Simulation summary

asymmetric 40.5° grain boundary (5 -14 3)/(-5 -13 6) (Σ23) in fcc Au / r2SCAN / excess volume per area 0.38 Å / shortest Au-Au distance 2.68 Å
isolated Cu atom on TiN(111) capped with a complete layer of O on the lattice sites of the next N layer / rev-vdW-DF2 (remark: the same calculation in r2SCAN+rVV10 missed its lab check on barriers; an idealized termination) / hopping diffusion barrier in the easiest direction 0.102 eV